Calculated properties

Task: estimate the rev-vdW-DF2 result for the reaction MoCp(CO)2(NO)* → MoCp(CO)2* + NO* on Mo(321) precovered with 6.6 CO per nm² (1.67 nm² surface supercell) (remark: this method missed its lab check on clean surfaces' barriers; the saddle has no imaginary mode on a rigid slab; the layer rearranges into a higher form than its reference, and a lower one may exist).
Answer: activation barrier relative to the adsorbed reactant 0.87 eV and apparent activation energy relative to the gas-phase reactant -4.13 eV

Task: estimate the rev-vdW-DF2 result for the reaction Ir(acac)3* → Ir(acac)2* + acac* on Ir(111) predosed with 3.7 CH₃ per nm² (1.61 nm² cell, acac: acetylacetonate) (remark: this method missed its lab check on clean surfaces' barriers; DFT didn't follow the whole path).
Answer: activation barrier relative to the adsorbed reactant 1.44 eV

Q: What does rev-vdW-DF2 give for the surface reaction Mo(NH₃)(CO)₅(ads) → Mo(NH₂)(CO)₅(ads) + H(ads) on the Mo/N-terminated (001) plane of β-Mo₂N (remark: this method missed its lab check; only an estimate, as no saddle converged)?
A: The activation barrier relative to the adsorbed reactant is 2.28 eV.

Q: What does RPBE//rev-vdW-DF2 give for the reaction IrCl(CO)3* → Ir(CO)3* + Cl* on Si-terminated IrSi(011) (axes b < a < c) precovered with 7.6 CH3 per nm² (1.57 nm² cell) (remark: an adsorbed state may be short-lived; the saddle has no imaginary mode on a rigid slab; the surface itself rearranges; the layer rearranges into a higher form than its reference, and a lower one may exist; the reactant is unbound in this method, so this means little)?
A: The activation barrier relative to the adsorbed reactant is 3.18 eV.